Compound & Space group & Theory & Remark & Total magnetic moment per atom [μB per atom] & measured \\
\hline
GeAs2S & P-3m1, No. 164 & rev-vdW-DF2 & - & 0.0 & - \\
Ru2TiP3 & P2_1/c, No. 14 & r²SCAN+rVV10 & - & 0.0 & - \\
WIr2O7 & Pmmm, No. 47 & r²SCAN+rVV10 & - & 0.0 & - \\
rhodium vanadate (RhVO4) & Cmcm, No. 63 & r²SCAN & - & 0.0 & - \\
Pt2NiScLa2C4 & P2_1/c, No. 14 & r²SCAN & - & 0.0 & - \\
Co5Mn2Sb & Amm2, No. 38 & r²SCAN & - & 1.9 & - \\
RhAlS3 & R-3, No. 148 & r²SCAN+rVV10 & - & 0.0 & - \\
Fe3AgAl2B3 & Cmcm & GGA-PBEsol & the magnetic order is undecided & 0.4 & - \\
Cu2Ba2Se3 & R-3m, No. 166 & r²SCAN & - & 0.0 & - \\
Nb3C & P6_322, No. 182 & r²SCAN & - & 0.0 & - \\
orthorhombic MnP & Pnma & r²SCAN & - & 0.0 & saturation moment per atom 0.645 μB (MnP type, in a saturating field, ferromagnetic state; metamagnetic below 50 K) \\
InS & R-3m & r²SCAN+rVV10 & - & 0.0 & - \\
RuY2O5 & C2/m, No. 12 & r²SCAN+rVV10 & the magnetic order is undecided & 0.0 & - \\
Th2BTe & R-3m & r²SCAN+rVV10 & - & 0.0 & - \\
AlGaPr & P-6m2, No. 187 & r²SCAN & 4f moments left out & 0.0 & - \\
FeMn3Ge3 & Cmcm, No. 63 & r²SCAN & - & 1.1 & - \\
CoCe2Se4 & Pc, No. 7 & r²SCAN & - & 0.0 & - \\
Ti2NiB3 & R-3m & r²SCAN & - & 0.0 & - \\
Co2ClF3 & R-3m, No. 166 & r²SCAN+U+rVV10 & the magnetic order is undecided & 1.0 & - \\
W3Sr & Immm, No. 71 & r²SCAN & the magnetic order is undecided & 0.0 & - \\
Ti3Sb4 & C2/m & r²SCAN+rVV10 & - & 0.0 & - \\
copper(I) selenide (Cu2Se) & P4_12_12, No. 92 & r²SCAN+rVV10 & - & 0.0 & - \\
MoHf3Mn2N3 & P4/mmm, No. 123 & r²SCAN & - & 0.0 & - \\
Ga2SiO5 & Cmc21 & r²SCAN & - & 0.0 & - \\
Ru2ZrO5 & P2_1/c, No. 14 & r²SCAN & - & 0.0 & - \\
CaY2NiO5 & P21/c & r²SCAN+U & - & 0.0 & - \\
YSrO2 & P2_1/m, No. 11 & r²SCAN & the magnetic order is undecided & 0.0 & - \\
WAlAuO6 & P-1, No. 2 & r²SCAN & - & 0.0 & - \\
Ni3WP4 & P-1, No. 2 & r²SCAN+rVV10 & - & 0.0 & - \\
InY4N5 & P2/m, No. 10 & r²SCAN & - & 0.0 & - \\
Cu7Pd6Ni & R-3, No. 148 & r²SCAN & the magnetic order is undecided & 0.1 & - \\
NiRb2Se3 & P2_1/m, No. 11 & r²SCAN & - & 0.0 & - \\